## gaseous IrCp(CO)(thf), name: carbonyl(cyclopentadienyl)(tetrahydrofuran)iridium
r2SCAN-D4//ωB97X-D3(BJ) results
remark: not checked against measurements
vertical ionization potential: 6.02 eV
IP_ad: 5.84 eV
AEA to a weakly bound anionic complex of fragments: 0.95 eV
vertical electron detachment energy of the weakly bound anionic fragment complex: 1.99 eV

## gaseous La(OEt)3, name: triethoxolanthanum
PBE0-D3(BJ)//ωB97X-D3(BJ) results
remark: not checked against measurements
vertical ionization potential: 8.42 eV
IP_ad: 7.92 eV
E(neutral) − E(anion) with both at the neutral equilibrium geometry: 0.43 eV
electron affinity E(optimized neutral) − E(optimized anion): 0.51 eV
first VDE of the corresponding monoanion: 0.64 eV

## gaseous SiF2(NHtBu), name: (tert-butylamido)difluorosilicon
CCSD(T)//ωB97X-D3(BJ) results
remark: not checked against measurements
vertical ionization potential: 8.23 eV
IP_ad: 7.00 eV
E(neutral) − E(anion) with both at the neutral equilibrium geometry: 0.90 eV
electron affinity E(optimized neutral) − E(optimized anion): 1.77 eV
first VDE of the corresponding monoanion: 2.62 eV

## gaseous Co(vtms)(CO)(NO), name: carbonyl(nitrosyl)(vinyltrimethylsilane)cobalt
ωB97M-V//ωB97X-D3(BJ) results
remark: not checked against measurements; spin-contaminated
vertical ionization potential: 7.21 eV
IP_ad (cation rearranges during geometry optimization): 6.76 eV
first VDE of the corresponding monoanion: 1.72 eV

## gaseous GaCl2(hfac), name: dichloro(hexafluoroacetylacetonato)gallium
B2GP-PLYP-D3(BJ)//ωB97X-D3(BJ) results
remark: not checked against measurements
vertical ionization potential: 10.88 eV
IP_ad: 10.25 eV
E(neutral) − E(anion) with both at the neutral equilibrium geometry: 2.06 eV
electron affinity E(optimized neutral) − E(optimized anion): 2.68 eV
first VDE of the corresponding monoanion: 3.17 eV

## gaseous ReOF5, name: pentafluorooxorhenium
CCSD(T)//ωB97X-D3(BJ) results
remark: not checked against measurements
vertical ionization potential: 14.76 eV
IP_ad: 12.99 eV
E(neutral) − E(anion) with both at the neutral equilibrium geometry: 4.14 eV
electron affinity E(optimized neutral) − E(optimized anion): 4.59 eV

## gaseous VCl3(OEt), name: trichloro(ethoxo)vanadium
ωB97M-V//ωB97X-D3(BJ) results
remark: not checked against measurements; unsure, as CCSD(T) disagrees
vertical ionization potential: 9.17 eV
IP_ad: 8.72 eV
electron affinity E(optimized neutral) − E(optimized anion): 3.47 eV